Computed values

the reactant complex of the gas-phase protolysis Rh(acac)(cod) + CH3CH(CH3)OH → Rh(CH3CH(CH3)O)(cod) + Hacac, singlet; Hacac: acetylacetone (enol), acac: acetylacetonate, cod: 1,5-cyclooctadiene / PBE0-D3(BJ)//ωB97X-D3(BJ) (remark: not checked against measurements) / enthalpy at 298 K relative to the separated reactants -33.1 kJ/mol
reactant adduct in the vapor-phase protolysis step Mo(CH₃O)Cl₃ + CH₃OH → Mo(CH₃O)₂Cl₂ + HCl, triplet / r²SCAN-D4//ωB97X-D3(BJ) (remark: not checked against measurements) / enthalpy at 298 K relative to the separated reactants -86.3 kJ/mol
intermediate of the gas-phase ligand exchange Mo(CH2CHCH2)Cp(CO)2 + AlH(CH3)2 → MoHCp(CO)2 + Al(CH2CHCH2)(CH3)2, singlet, with both the old and the new bonds / PW6B95-D3(BJ)//ωB97X-D3(BJ) (remark: not checked against measurements) / enthalpy at 298 K relative to the separated reactants -39.6 kJ/mol
entrance-channel complex of the gas-phase MoO(CH₃)₂Cl₂ + Al(CH₃)₃ → MoO(CH₃)₃Cl + Al(CH₃)₂Cl exchange reaction, singlet / ωB97M-V//ωB97X-D3(BJ) (remark: not checked against measurements) / enthalpy at 298 K relative to the separated reactants -33.2 kJ/mol
product-side complex in the gas-phase protolytic ligand exchange Pt(NH₂)₂F₄ + NH₃ → Pt(NH₂)₃F₃ + HF, singlet / ωB97M-V//ωB97X-D3(BJ) (remark: not checked against measurements; spin-contaminated; a species has a lower, rearranged form) / enthalpy at 298 K relative to the separated reactants -82.2 kJ/mol
NbH₂F₃···SiH₃F product complex formed by gas-phase ligand exchange between NbHF₄ and SiH₄, singlet / ωB97M-V//ωB97X-D3(BJ) (remark: not checked against measurements) / enthalpy at 298 K relative to the separated reactants 13.2 kJ/mol
pre-reaction complex for the gas-phase abstraction reaction Ti(CH₃)Cl₃ + OH → Ti(CH₂)Cl₃ + H₂O, doublet / r²SCAN-D4//ωB97X-D3(BJ) (remark: not checked against measurements) / enthalpy at 298 K relative to the separated reactants -98.3 kJ/mol
the product complex of the gas-phase abstraction SiH(N(CH3)2)3 + O → Si(N(CH3)2)3 + OH, triplet / r²SCAN-D4//ωB97X-D3(BJ) (remark: not checked against measurements) / enthalpy at 298 K relative to the separated reactants -88.0 kJ/mol